Calculated properties

Calculations on La-doped polar orthorhombic ZrO<sub>2</sub> (Pca2₁) with La on 12.5% of cation sites, compensating vacancies on 3.12% of O sites, and the dopants filling adjacent cation planes normal to b in turn (stress-free, Zr28La4O62 cell, single domain, axis 1 the long one and 3 along the polarization as counted from fluorite) with DFT (LDA) (remark: not checked against measurements; linear only in small strains; functionals disagree widely) yield a piezoelectric charge coefficient (d33) of 0.0 pm/V and a clamped-film piezoelectric coefficient d33,f along c of 0.05 pm/V.
Calculations on a Si dangling bond (backed by two Si and one Ge, a model of the Pb1 centre) near the interface of SiO2 on Si0.5Ge0.5(001) strained to Si (1.0 Å into the Si0.5Ge0.5 from interface 1, total charge +1, reaction: Si-H + H on an anion → bare Si + H2) with HISS (remark: one path at one site in one model; the reactants have a lower arrangement; the products have a lower arrangement; the same calculation in HSE06 missed its lab check) yield a reaction energy of 0.16 eV.
Calculations on a Hf atom (in C6H18HfN3; bonded to 3 N, and to 2 O of the surface) of the adsorbed product of the step Hf(NMe2)4 → Hf(NMe2)3* + NMe2* on unfunctionalized (10-10) face of ZnO in the wurtzite structure (coverage 0.75 per nm²) with r²SCAN ΔSCF on r²SCAN+rVV10 geometries (remark: its lab check passed, but had no case like this; its calibration, in a metal, may not carry over; the product may have lower forms; less sure for a transition metal in a compound) yield a Hf 4f7/2 core-electron binding energy (CEBE) from the adsorbate-free substrate's vacuum level on a scale anchored to one measured line of 21.22 eV.
Calculations on the gas-phase dissociative ionization e⁻ + RhCp(C2H4) → RhCp + C2H4⁺ + 2 e⁻ with r²SCAN-D4//ωB97X-D3(BJ) (remark: not checked against measurements) yield a reaction threshold energy from thermochemistry at 0 K of 12.23 eV.